Relaxed structures from a DFT study of interstitial Cr in Al4Sb3As (P-43m)

They can include metastable forms and reference structures, such as a clean host or a free molecule. Learned potentials proposed many of the starting structures, and made any amorphous part.

A periodic cell (Al24As6CrSb18, charge +4), relaxed in r2SCAN+rVV10 with forces of up to 0.10 eV/Å left:
49
Lattice="-6.0351 -6.0351 6.0351 -6.0351 6.0351 6.0351 -6.0351 0 -12.0703" pbc="T T T"
Al -7.49 1.422 -7.48
As -6.005 0.008 -6.073
Sb -9.056 3.019 -6.051
Sb -9.081 -3.044 -6.007
Al -10.708 -4.662 -4.663
Al -7.503 -1.354 -4.677
Al -10.667 1.439 -4.651
Al -13.48 -1.416 -4.617
Al -4.61 1.459 -4.621
Sb -3.044 -0.01 -3.079
Sb -12.087 3.021 -3.057
Sb -12.011 -3.03 -3.028
Cr -8.878 -2.967 -3.034
Sb -6.121 -3.033 -3.01
Sb -15.072 -0.014 -3.029
Sb -9.061 0.012 -3.034
Al -13.499 1.421 -1.47
Al -10.646 4.585 -1.488
Al -10.639 -1.394 -1.445
Al -4.624 -1.383 -1.441
Al -7.453 1.443 -1.432
Sb -8.998 -3.011 -0.08
As -12.081 0.008 -0.002
As -6.015 0.048 0.002
Sb -9.06 3.039 -0.039
Al -13.506 -1.459 1.411
Al -7.43 -1.393 1.421
Al -10.625 1.439 1.397
Al -7.482 4.575 1.43
Al -4.557 1.474 1.461
Sb -12.076 -3.006 3.005
Sb -6.046 -3.025 2.997
Sb -15.086 0.042 2.968
Sb -9.077 -0.007 2.979
Sb -3.009 -0.02 3.005
Sb -6.042 3.012 2.996
Al -7.504 -4.592 4.559
Al -10.588 -1.48 4.578
Al -4.625 -1.415 4.584
Al -7.498 1.451 4.55
Al -4.584 4.578 4.564
Al -13.486 1.291 4.667
Sb -9.012 -3.026 6.042
As -6.055 0.021 5.995
Sb -9.089 3.015 5.963
As -6.085 5.99 5.966
As -11.989 -0.049 6.069
Al -7.511 4.575 7.444
Al -10.595 1.474 7.486

A periodic cell (Al24As6CrSb18, charge +4, atomic moments summing to 2.3 μB), relaxed in r2SCAN+rVV10:
49
Lattice="-6.0351 -6.0351 6.0351 -6.0351 6.0351 6.0351 -6.0351 0 -12.0703" pbc="T T T"
Sb -9.036 -0.02 -9.037
Al -7.484 1.442 -7.466
As -6 0.034 -6.072
Sb -9.083 -3.02 -5.999
Sb -9.047 3.009 -6.013
Al -10.728 -4.681 -4.679
Al -7.411 -1.371 -4.666
Al -10.658 1.416 -4.623
Al -4.601 1.453 -4.592
Sb -12.038 -3.016 -3.028
Cr -9.049 -3.025 -3.017
Sb -6.064 -3.01 -3.007
Sb -15.071 -0.005 -2.987
Sb -9.053 -0.036 -3.013
Sb -3.032 -0.004 -3.049
Sb -12.057 3.007 -3.024
Sb -6.047 3.008 -3.011
Al -10.692 -1.377 -1.363
Al -4.599 -1.393 -1.412
Al -7.445 1.419 -1.404
Al -13.502 1.452 -1.438
Al -10.634 4.603 -1.442
Sb -9.019 -3.02 -0.029
As -12.101 0.034 0.038
As -6.002 0.025 0.028
Sb -9.057 3.012 -0.016
Al -13.502 -1.431 1.446
Al -7.43 -1.399 1.438
Al -10.622 1.444 1.438
Al -4.57 1.452 1.479
Al -7.47 4.575 1.46
Sb -6.035 -3.033 3.017
Sb -15.087 0.048 3.018
Sb -9.069 -0.018 3.004
Sb -6.033 3.002 3.02
Al -7.495 -4.591 4.586
Al -10.595 -1.465 4.603
Al -4.638 -1.403 4.602
Al -7.499 1.453 4.563
Al -4.593 4.572 4.578
Al -13.41 1.355 4.683
As -6.066 0.023 6.011
Sb -9.074 2.999 6.011
As -6.087 5.974 5.985
Sb -9.031 -3.04 6.063
As -12.012 -0.059 6.086
Al -7.466 -1.395 7.455
Al -10.605 1.444 7.491
Al -7.502 4.571 7.473

A periodic cell (Al24As6CrSb18, charge +2, atomic moments summing to 3.3 μB), relaxed in r2SCAN+rVV10 with forces of up to 0.12 eV/Å left:
49
Lattice="-6.0351 -6.0351 6.0351 -6.0351 6.0351 6.0351 -6.0351 0 -12.0703" pbc="T T T"
Sb -9.071 -0.042 -9.017
Al -7.546 1.437 -7.451
As -6.018 0.03 -6.071
Sb -9.089 3.005 -5.979
Sb -9.099 -3.029 -5.948
Al -10.768 -4.658 -4.614
Al -7.384 -1.413 -4.627
Al -10.67 1.405 -4.574
Al -4.595 1.45 -4.606
Sb -12.134 -3.024 -2.994
Cr -9.06 -3.025 -3.005
Sb -9.062 -0.07 -3.005
Sb -15.103 -0.002 -2.963
Sb -3.027 -0.002 -3.044
Sb -12.081 3.003 -2.988
Sb -6.046 2.999 -3.018
Al -10.738 -1.413 -1.382
Al -4.573 -1.425 -1.427
Al -13.531 1.449 -1.402
Al -7.459 1.406 -1.43
Al -10.631 4.579 -1.435
Sb -9.026 -3.026 -0.06
As -6.013 0 0.01
Sb -9.041 3.005 -0.022
As -12.107 0.028 0.062
Al -7.443 -1.437 1.433
Al -10.581 1.433 1.447
Al -13.527 -1.459 1.463
Al -4.59 1.432 1.482
Al -7.487 4.555 1.46
Sb -6.045 -3.036 3.031
Sb -15.099 0.044 3.028
Sb -9.054 -0.043 3.011
Sb -12.033 3.009 3.022
Sb -6.046 2.996 3.031
Al -7.514 -4.59 4.586
Al -10.608 -1.491 4.595
Al -4.646 -1.436 4.632
Al -13.396 1.373 4.644
Al -7.502 1.434 4.582
Al -4.605 4.556 4.606
Sb -9.071 2.994 6.03
As -6.108 5.979 6.014
Sb -9.057 -3.042 6.07
As -12.021 -0.059 6.085
As -6.08 0.001 6.053
Al -7.521 -1.424 7.491
Al -10.612 1.445 7.512
Al -7.517 4.546 7.504

A periodic cell (Al24As6CrSb18, atomic moments summing to 3.6 μB), relaxed in r2SCAN+rVV10:
49
Lattice="-6.0351 -6.0351 6.0351 -6.0351 6.0351 6.0351 -6.0351 0 -12.0703" pbc="T T T"
Sb -9.052 -0.006 -9.038
Al -7.496 1.455 -7.472
As -6.01 0.031 -6.054
Sb -9.067 -3.017 -6.034
Sb -9.063 3.014 -6.024
Al -10.682 -4.638 -4.626
Al -7.432 -1.411 -4.63
Al -10.644 1.446 -4.592
Al -4.579 1.459 -4.587
Sb -12.086 -3.019 -3.017
Cr -9.049 -3.017 -3.021
Sb -15.088 -0.003 -3
Sb -9.052 0.014 -3.015
Sb -3.012 -0.003 -3.033
Sb -12.077 3.018 -3.017
Al -10.669 -1.413 -1.398
Al -4.577 -1.423 -1.441
Al -7.459 1.447 -1.439
Al -13.522 1.459 -1.443
Al -10.627 4.568 -1.44
Sb -9.033 -3.018 0.001
As -12.095 0.03 0.025
As -6.017 0.009 0.004
Sb -9.041 3.014 -0.009
Al -13.509 -1.47 1.445
Al -7.457 -1.428 1.444
Al -10.607 1.454 1.441
Al -1.475 -1.463 1.453
Al -4.577 1.444 1.461
Al -7.479 4.573 1.454
Sb -12.058 -3.017 3.021
Sb -6.036 -3.019 3.02
Sb -15.087 -0.013 3.019
Sb -9.05 -0.005 3.006
Sb -12.052 3.017 3.021
Sb -6.036 3.011 3.019
Al -7.491 -4.592 4.581
Al -10.59 -1.462 4.587
Al -4.611 -1.43 4.595
Al -13.456 1.395 4.632
Al -7.492 1.446 4.581
Al -4.588 4.573 4.583
As -6.051 0.009 6.033
Sb -9.066 3.013 6.027
As -6.07 5.994 6.015
Sb -9.04 -3.024 6.05
As -12.031 -0.041 6.058
Al -7.489 -1.425 7.48
Al -10.612 1.444 7.496

A periodic cell (Al24As6CrSb18, charge -2, atomic moments summing to 3.6 μB), relaxed in r2SCAN+rVV10:
49
Lattice="-6.0351 -6.0351 6.0351 -6.0351 6.0351 6.0351 -6.0351 0 -12.0703" pbc="T T T"
Sb -9.041 -0.009 -9.051
Al -7.468 1.466 -7.5
As -5.998 0.056 -6.07
Sb -9.074 -3.002 -6.025
Sb -9.039 3.013 -6.037
Al -10.673 -4.647 -4.638
Al -13.508 -1.425 -4.591
Al -7.431 -1.394 -4.644
Al -10.628 1.458 -4.59
Al -4.571 1.477 -4.601
Sb -12.053 -3.007 -3.03
Cr -9.048 -3.011 -3.022
Sb -6.049 -3.006 -3.003
Sb -15.083 0 -3.004
Sb -9.052 0.007 -3.014
Sb -3.019 -0.001 -3.031
Sb -12.079 3.017 -3.012
Al -10.672 -1.398 -1.385
Al -4.595 -1.423 -1.44
Al -13.532 1.475 -1.428
Al -7.474 1.459 -1.44
Al -10.625 4.583 -1.449
Sb -9.028 -3.003 -0.006
As -6.023 0.018 0.006
As -12.106 0.057 0.04
Sb -9.063 3.014 0.004
Al -7.46 -1.427 1.45
Al -13.513 -1.454 1.453
Al -4.572 1.443 1.452
Al -10.634 1.465 1.468
Al -7.483 4.555 1.468
Sb -12.058 -3.017 3.017
Sb -6.034 -3.027 3.02
Sb -15.087 -0.011 3.019
Sb -9.06 -0.008 3.019
Sb -6.034 2.991 3.023
Al -7.476 -4.614 4.579
Al -10.59 -1.483 4.602
Al -4.607 -1.427 4.59
Al -13.466 1.388 4.643
Al -7.497 1.444 4.591
Al -4.582 4.557 4.571
Sb -9.018 -3.038 6.044
As -6.043 0.018 6.033
Sb -9.088 3 6.031
As -6.067 5.957 5.997
As -12.034 -0.078 6.074
Al -10.628 1.422 7.496
Al -7.51 4.551 7.473

A periodic cell (Al24As6CrSb18, charge -1, atomic moments summing to 3.4 μB), relaxed in r2SCAN+rVV10 with forces of up to 0.11 eV/Å left:
49
Lattice="-6.0351 -6.0351 6.0351 -6.0351 6.0351 6.0351 -6.0351 0 -12.0703" pbc="T T T"
Al -7.481 1.443 -7.482
Al -10.616 4.578 -7.482
As -6.015 0.016 -6.052
Sb -9.06 -3.013 -6.026
Sb -9.053 3.007 -6.036
Al -10.654 -4.632 -4.612
Al -13.513 -1.43 -4.588
Al -7.445 -1.41 -4.622
Al -10.636 1.446 -4.592
Al -4.579 1.449 -4.592
Sb -12.068 -3.016 -3.019
Cr -9.047 -3.006 -3.02
Sb -6.037 -3.017 -3.012
Sb -9.049 0.002 -3.016
Sb -3.007 0.002 -3.022
Sb -12.079 3.011 -3.011
Sb -6.024 3.011 -3.018
Al -10.654 -1.411 -1.409
Al -4.59 -1.427 -1.443
Al -13.523 1.447 -1.437
Al -7.466 1.447 -1.437
Al -10.626 4.571 -1.441
Sb -9.041 -3.013 -0.003
As -12.088 0.013 0.02
As -6.026 0.01 0.006
Sb -9.053 3.007 0.004
Al -13.511 -1.468 1.444
Al -7.466 -1.433 1.443
Al -4.58 1.454 1.45
Al -10.623 1.442 1.452
Al -7.486 4.574 1.451
Sb -6.033 -3.017 3.021
Sb -15.086 -0.024 3.017
Sb -9.05 -0.004 3.019
Sb -3.017 -0.005 3.019
Sb -6.032 3.014 3.02
Al -7.478 -4.582 4.589
Al -10.609 -1.462 4.587
Al -4.6 -1.432 4.6
Al -13.487 1.401 4.618
Al -7.486 1.455 4.59
Sb -9.04 -3.019 6.043
As -12.051 -0.029 6.048
As -6.042 0.011 6.035
Sb -9.065 3.017 6.029
As -6.053 6.006 6.026
Al -10.625 1.454 7.485
Al -7.494 4.571 7.488
Sb -9.059 0.004 9.056

A periodic cell (Al24As6CrSb18, charge -1, atomic moments summing to 3.9 μB), relaxed in r2SCAN+rVV10:
49
Lattice="-6.0351 -6.0351 6.0351 -6.0351 6.0351 6.0351 -6.0351 0 -12.0703" pbc="T T T"
Sb -9.037 -0.009 -9.046
Al -7.469 1.476 -7.501
As -5.993 0.068 -6.075
Sb -9.075 -3.003 -6.02
Sb -9.043 3.011 -6.034
Al -7.42 -1.392 -4.65
Al -10.685 -4.65 -4.647
Al -13.508 -1.422 -4.592
Al -10.628 1.455 -4.591
Al -4.569 1.484 -4.6
Sb -12.051 -3.007 -3.033
Cr -9.05 -3.021 -3.017
Sb -6.051 -3.007 -3.002
Sb -15.078 -0.005 -2.996
Sb -9.053 0.005 -3.014
Sb -3.022 -0.005 -3.037
Sb -12.074 3.017 -3.016
Al -10.683 -1.394 -1.378
Al -4.594 -1.421 -1.441
Al -13.533 1.484 -1.429
Al -7.474 1.453 -1.44
Al -10.624 4.581 -1.446
Sb -9.028 -3.003 -0.012
As -6.021 0.015 0.007
As -12.112 0.069 0.046
Sb -9.057 3.014 -0.001
Al -7.462 -1.425 1.449
Al -13.513 -1.456 1.45
Al -4.57 1.436 1.457
Al -10.631 1.475 1.468
Al -7.482 4.556 1.47
Sb -12.063 -3.017 3.021
Sb -6.036 -3.024 3.02
Sb -15.089 -0.003 3.019
Sb -9.063 -0.008 3.014
Sb -6.035 2.989 3.021
Al -7.483 -4.62 4.576
Al -10.583 -1.483 4.602
Al -4.606 -1.426 4.589
Al -7.5 1.44 4.586
Al -4.584 4.553 4.569
Al -13.455 1.382 4.651
As -6.045 0.017 6.03
Sb -9.09 3.002 6.028
As -6.073 5.952 5.991
Sb -9.017 -3.037 6.051
As -12.026 -0.083 6.079
Al -10.62 1.415 7.501
Al -7.515 4.551 7.473

A periodic cell (Al24As6CrSb18, charge +1, atomic moments summing to 3.8 μB), relaxed in r2SCAN+rVV10 with forces of up to 0.11 eV/Å left:
49
Lattice="-6.0351 -6.0351 6.0351 -6.0351 6.0351 6.0351 -6.0351 0 -12.0703" pbc="T T T"
Sb -9.066 -0.025 -9.035
Al -7.511 1.435 -7.468
As -6.018 0.017 -6.053
Sb -9.075 -3.027 -6.012
Sb -9.07 3.002 -6.011
Al -10.7 -4.65 -4.623
Al -7.437 -1.414 -4.626
Al -10.651 1.426 -4.584
Al -4.596 1.439 -4.572
Sb -12.087 -3.026 -3.004
Cr -9.059 -3.022 -3.003
Sb -6.042 -3.027 -3.002
Sb -15.096 -0.017 -2.992
Sb -9.062 -0.018 -3.006
Sb -3.03 -0.018 -3.016
Sb -12.081 3.002 -3.004
Sb -6.047 3.002 -3.003
Al -10.687 -1.413 -1.382
Al -4.595 -1.443 -1.421
Al -13.531 1.439 -1.433
Al -7.476 1.426 -1.422
Al -10.631 4.567 -1.436
Sb -9.053 -3.025 0.009
As -12.11 0.016 0.046
As -6.034 -0.004 0.018
Sb -9.059 3.002 0.004
Al -13.53 -1.47 1.463
Al -7.47 -1.445 1.454
Al -10.617 1.434 1.461
Al -4.592 1.437 1.47
Al -7.495 4.559 1.466
Sb -6.046 -3.032 3.032
Sb -15.097 -0.002 3.03
Sb -9.06 -0.024 3.026
Sb -6.046 2.997 3.031
Al -7.506 -4.594 4.591
Al -10.616 -1.478 4.6
Al -4.621 -1.446 4.61
Al -7.499 1.437 4.595
Al -4.597 4.56 4.597
Al -13.464 1.385 4.656
As -6.059 -0.005 6.046
Sb -9.071 2.998 6.04
As -6.083 5.989 6.02
Sb -9.056 -3.037 6.059
As -12.045 -0.047 6.079
Al -7.496 -1.443 7.485
Al -10.621 1.441 7.509
Al -7.51 4.556 7.498

A periodic cell (Al24As6CrSb18, charge +3, atomic moments summing to 2.8 μB), relaxed in r2SCAN+rVV10:
49
Lattice="-6.0351 -6.0351 6.0351 -6.0351 6.0351 6.0351 -6.0351 0 -12.0703" pbc="T T T"
Sb -9.033 -0.008 -9.063
Al -7.496 1.448 -7.487
As -5.997 0.037 -6.098
Sb -9.088 -3.021 -6.028
Sb -9.055 3.019 -6.033
Al -10.736 -4.684 -4.703
Al -7.414 -1.371 -4.695
Al -10.66 1.434 -4.638
Al -4.598 1.453 -4.609
Sb -3.034 -0.009 -3.07
Sb -12.039 -3.017 -3.044
Cr -9.048 -3.026 -3.044
Sb -6.066 -3.014 -3.036
Sb -15.07 -0.006 -3.013
Sb -9.054 -0.032 -3.039
Sb -12.069 3.023 -3.046
Al -13.505 1.453 -1.472
Al -10.634 4.582 -1.472
Al -10.692 -1.374 -1.382
Al -4.601 -1.396 -1.445
Al -7.446 1.434 -1.44
Sb -9.015 -3.019 -0.053
As -12.108 0.036 0.019
As -6.009 0.029 -0.003
Sb -9.05 3.021 -0.044
Al -13.504 -1.455 1.431
Al -7.431 -1.399 1.428
Al -10.609 1.449 1.41
Al -4.566 1.46 1.45
Al -7.48 4.565 1.433
Sb -12.067 -3.015 3.003
Sb -6.032 -3.028 2.996
Sb -15.086 0.047 2.994
Sb -9.067 -0.009 2.982
Sb -6.032 3.008 2.995
Al -7.509 -4.586 4.542
Al -7.502 1.462 4.54
Al -10.583 -1.478 4.575
Al -4.636 -1.398 4.563
Al -4.583 4.566 4.555
Al -13.404 1.353 4.661
Sb -9.016 -3.029 6.041
As -6.06 0.03 5.992
Sb -9.086 3.008 5.983
As -6.098 5.974 5.956
As -12.003 -0.06 6.068
Al -7.465 -1.397 7.436
Al -10.593 1.451 7.483
Al -7.517 4.558 7.45

A periodic cell (Al24As6CrSb18, charge +1, atomic moments summing to 3.8 μB), relaxed in r2SCAN+rVV10:
49
Lattice="-6.0351 -6.0351 6.0351 -6.0351 6.0351 6.0351 -6.0351 0 -12.0703" pbc="T T T"
As -6.043 0.009 -12.039
Al -7.486 -1.437 -10.599
Sb -9.063 -0.005 -9.035
Al -7.535 1.453 -7.463
Al -10.632 4.602 -7.452
Al -10.617 -1.438 -7.443
Sb -9.057 -3.019 -6.003
As -12.058 0.033 -6.02
As -6.079 -0.013 -5.972
Sb -9.071 3.027 -6.006
Al -10.635 -4.585 -4.563
Al -7.524 -1.486 -4.505
Al -10.629 1.46 -4.545
Al -4.578 1.456 -4.512
Sb -12.144 -2.958 -3.036
Sb -6.03 -3.018 -2.972
Sb -15.1 0.021 -2.979
Sb -9.057 0.018 -2.979
Sb -3.008 -0.005 -2.981
Sb -12.083 3.03 -2.992
Sb -6.035 3.028 -2.972
Cr -10.572 -4.553 -1.401
Al -10.612 -1.441 -1.414
Al -4.581 -1.44 -1.41
Al -13.518 1.458 -1.423
Al -7.492 1.462 -1.407
Al -10.625 4.56 -1.416
As -12.052 0.017 0.016
As -6.011 0.039 0.022
Sb -9.049 3.033 0.046
Sb -8.981 -2.934 0.127
Al -13.445 -1.494 1.405
Al -10.618 1.459 1.482
Al -4.578 1.479 1.486
Al -7.472 4.602 1.479
Al -7.39 -1.346 1.553
Sb -15.035 -0.064 2.986
Sb -6.033 3.036 3.047
Sb -6.019 -3.013 3.062
Sb -9.057 0.026 3.063
Al -7.484 -4.575 4.617
Al -10.622 -1.431 4.622
Al -13.52 1.454 4.628
Al -7.481 1.481 4.616
Sb -9.051 -3.005 6.056
As -12.072 0.013 6.066
Sb -9.053 3.03 6.069
Al -7.534 -1.358 7.448
Al -10.624 1.465 7.507

A periodic cell (Al24As6CrSb18, atomic moments summing to 3.5 μB), relaxed in r2SCAN+rVV10:
49
Lattice="-6.0351 -6.0351 6.0351 -6.0351 6.0351 6.0351 -6.0351 0 -12.0703" pbc="T T T"
Al -7.483 1.449 -7.538
As -12.045 -5.976 -6.057
Sb -9.035 -2.999 -6.081
As -6.045 -0.017 -6.099
Sb -9.036 3.004 -6.064
Al -4.655 1.499 -4.702
Al -10.585 -4.528 -4.592
Al -7.469 -1.441 -4.612
Al -10.612 1.444 -4.625
Al -13.494 4.556 -4.609
Sb -9.039 0.006 -3.055
Sb -3.061 0.101 -3.1
Sb -12.075 -2.998 -3.049
Sb -12.046 3.007 -3.048
Al -16.625 -1.473 -1.469
Al -4.563 -1.456 -1.499
Al -10.616 -1.426 -1.49
Al -13.512 1.456 -1.486
Al -7.474 1.459 -1.489
Al -10.601 4.589 -1.482
As -6.036 -0.015 -0.072
Sb -9.047 -2.994 -0.047
As -12.073 -0.003 -0.046
Sb -9.051 3.012 -0.019
Al -4.529 1.377 1.322
Al -13.513 -1.433 1.405
Al -7.485 -1.429 1.406
Al -10.624 1.426 1.404
Al -7.493 4.582 1.432
Sb -5.928 2.961 2.909
Sb -12.07 -2.995 2.982
Sb -6.027 -2.99 2.967
Sb -15.08 0.002 2.979
Sb -9.034 0.026 2.987
Sb -3.007 -0.013 2.97
Sb -12.049 3.012 2.976
Al -10.616 -1.427 4.539
Cr -7.491 4.556 4.538
Al -7.471 -4.507 4.553
Al -4.583 -1.44 4.556
Al -13.518 1.458 4.55
Al -7.461 1.492 4.557
Sb -9.054 -2.988 5.997
As -12.1 -0.018 5.99
As -6.029 0.022 5.995
Sb -9.117 2.952 6.088
Al -7.472 -1.435 7.442
Al -10.702 1.374 7.496
Sb -9.047 -0.001 9.025

A periodic cell (Al24As6CrSb18, charge +1, atomic moments summing to 3.8 μB), relaxed in r2SCAN+rVV10 with forces of up to 0.13 eV/Å left:
49
Lattice="-6.0351 -6.0351 6.0351 -6.0351 6.0351 6.0351 -6.0351 0 -12.0703" pbc="T T T"
Al -7.525 1.411 -7.523
Sb -9.086 -3.051 -6.058
As -6.018 -0.053 -6.074
Sb -9.151 3.041 -6.123
Al -10.638 -4.625 -4.605
Al -7.5 -1.517 -4.612
Al -10.648 1.397 -4.603
Cr -7.561 1.431 -4.579
Al -4.57 1.406 -4.588
Sb -12.099 -3.057 -3.041
Sb -9.136 -0.129 -2.976
Sb -3.036 -0.059 -3.021
Sb -12.102 2.965 -3.038
Al -13.548 1.409 -1.453
Al -7.499 1.395 -1.472
Al -10.611 4.505 -1.501
Al -10.727 -1.546 -1.373
Al -4.614 -1.484 -1.447
Sb -9.06 -3.058 -0.005
As -12.117 -0.03 0.011
As -6.057 -0.032 -0.016
As -0.05 -0.011 0.005
Sb -9.07 2.96 -0.019
Al -13.547 -1.504 1.436
Al -7.495 -1.477 1.432
Al -10.649 1.409 1.441
Al -4.612 1.407 1.437
Al -7.51 4.54 1.426
Sb -6.065 -3.048 3.006
Sb -3.054 -0.055 3.005
Sb -15.104 -0.04 2.998
Sb -9.062 -0.027 2.997
Sb -12.085 2.985 3.009
Sb -6.073 2.968 2.998
Sb -12.017 -3.006 3.062
Al -4.701 4.638 4.514
Al -7.514 -4.612 4.566
Al -4.626 -1.483 4.576
Al -13.536 1.412 4.566
Al -7.507 1.417 4.592
Al -10.589 -1.401 4.657
Sb -9.074 -3.063 6.035
As -12.112 -0.015 6.045
As -6.058 -0.036 6.024
Sb -9.081 2.983 6.027
Al -7.505 -1.481 7.464
Al -10.65 1.427 7.478
Al -7.513 4.547 7.47
Sb -9.069 -0.028 9.029

A periodic cell (Al24As6CrSb18, atomic moments summing to 3.5 μB), relaxed in r2SCAN+rVV10:
49
Lattice="-6.0351 -6.0351 6.0351 -6.0351 6.0351 6.0351 -6.0351 0 -12.0703" pbc="T T T"
Al -7.482 -1.445 -10.62
Sb -9.038 0.012 -9.043
Al -7.473 1.461 -7.464
Al -10.623 4.575 -7.467
Al -10.574 -1.373 -7.4
Sb -9.049 -3.019 -6.012
As -12.085 0.028 -6.006
As -6.028 -0.002 -6.027
Sb -9.047 3.017 -6.026
As -12.066 6.032 -6.035
Al -10.625 -4.584 -4.582
Al -7.475 -1.446 -4.573
Al -4.572 1.435 -4.596
Al -10.624 1.477 -4.572
Sb -12.079 -3.024 -3.022
Sb -6.046 -3.025 -3.007
Sb -15.086 -0.02 -2.998
Sb -9.052 0.012 -3.02
Sb -12.078 3.023 -3.009
Sb -6.029 3.006 -3.027
Sb -3.082 -0.077 -2.948
Al -10.698 -1.375 -1.491
Al -4.658 -1.495 -1.364
Al -7.484 1.447 -1.447
Al -13.532 1.469 -1.449
Al -10.631 4.577 -1.434
Sb -9.101 -2.942 -0.065
As -12.095 0.029 0.017
As -6.044 0.016 0.019
Sb -9.052 3.018 -0.001
Al -10.622 1.455 1.45
Cr -7.498 -4.581 1.465
Al -13.516 -1.452 1.457
Al -7.486 -1.419 1.456
Al -4.578 1.446 1.46
Al -7.482 4.577 1.455
Sb -15.105 -0.019 3.024
Sb -9.051 0.014 3.02
Sb -6.027 3.019 3.025
Sb -5.963 -2.942 3.069
Al -10.577 -1.486 4.547
Al -7.464 -4.602 4.574
Al -13.532 1.422 4.573
Al -7.48 1.454 4.591
Sb -9.038 -3.034 6.03
As -12.025 -0.044 6
Sb -9.051 3.012 6.056
Al -7.49 -1.455 7.48
Al -10.599 1.422 7.503

A periodic cell (Al48As12CrSb36, atomic moments summing to 3.6 μB), relaxed in r2SCAN+rVV10:
97
Lattice="6.0351 12.0703 6.0351 6.0351 6.0351 -12.0703 -6.0351 12.0703 -6.0351" pbc="T T T"
Al 1.395 19.502 -16.704
Sb 0.005 15.092 -15.084
Al 1.441 16.661 -13.5
Sb 3.019 9.051 -12.065
As 0.004 12.073 -12.067
As 6.031 12.077 -12.073
Sb -3.014 15.087 -12.074
Sb 3.023 15.088 -12.065
As -0.005 18.1 -12.061
Sb 3.016 21.115 -12.065
Al 4.58 10.647 -10.63
Al 1.451 13.521 -10.622
Al -1.451 16.659 -10.615
Al 4.585 16.654 -10.609
Al 1.438 19.543 -10.615
Al 4.598 22.707 -10.62
Sb 3.018 6.04 -9.053
Sb 6.028 9.048 -9.056
Sb 0.006 15.085 -9.051
Sb 3.033 18.108 -9.064
Sb 6.037 21.118 -9.051
Sb 3.018 24.139 -9.054
Sb -3.021 12.076 -9.05
Sb 3.017 12.071 -9.048
Sb 6.031 15.074 -9.044
Al 4.582 7.475 -7.469
Al 1.451 10.622 -7.488
Al -1.434 13.51 -7.486
Al 4.578 13.52 -7.482
Al 1.475 16.662 -7.514
Al 7.476 16.658 -7.485
Al 4.585 19.554 -7.482
Al 1.448 22.696 -7.486
Al 7.482 22.701 -7.482
Al 4.592 25.588 -7.484
Al 7.428 10.687 -7.434
As 0.049 18.121 -6.083
As 12.039 18.067 -6.064
As 0.002 6.037 -6.03
Sb -3.013 9.058 -6.031
Sb 3.016 9.051 -6.028
As 0.01 12.065 -6.038
As 5.989 12.084 -5.988
Sb -3.021 15.082 -6.037
Sb 3.019 15.091 -6.041
Sb 9.043 15.075 -6.036
As 6.034 18.103 -6.035
Sb 3.024 21.13 -6.032
Al 1.446 7.486 -4.582
Al -1.43 10.627 -4.593
Al 4.561 10.625 -4.56
Al 1.459 13.51 -4.602
Al 7.476 13.522 -4.575
Al 10.603 16.648 -4.579
Al -1.393 16.723 -4.642
Al 4.586 16.66 -4.589
Al 1.461 19.558 -4.594
Al 7.477 19.555 -4.587
Al 4.589 22.706 -4.584
Sb 0.005 3.015 -3.014
Sb -3.015 6.031 -3.014
Sb 3.02 6.035 -3.014
Sb 0.003 9.052 -3.01
Sb 6.036 9.055 -3.02
Sb -3.017 12.059 -3.016
Sb 3.008 12.072 -3.005
Cr -3.013 15.095 -3.022
Sb 0.011 15.081 -3.021
Sb 6.037 15.093 -3.013
Sb 3.018 18.105 -3.018
Sb -0.001 21.11 -3.028
Sb 6.03 21.12 -3.015
Al 1.439 4.61 -1.452
Al -1.453 7.489 -1.452
Al 4.593 7.486 -1.463
Al 1.463 10.618 -1.453
Al 4.59 13.517 -1.453
Al 1.454 22.683 -1.466
Al -1.396 13.47 -1.403
Al 1.455 16.672 -1.439
Al 7.483 16.669 -1.446
Al -1.443 19.548 -1.444
Al 4.588 19.553 -1.444
Sb 3.029 9.038 -0.007
As 0.03 12.033 0.027
As 6.036 12.067 -0.002
Sb 3.022 15.082 0.001
As 0.008 18.111 0.006
Al 1.44 7.488 1.438
Al 4.587 10.623 1.441
Al 7.484 13.521 1.442
Al 4.589 16.666 1.449
Al 1.455 13.52 1.453
Al 1.456 19.56 1.455
Sb 3.014 6.025 3.012
Sb 3.017 12.062 3.017
Al 4.577 13.522 4.577
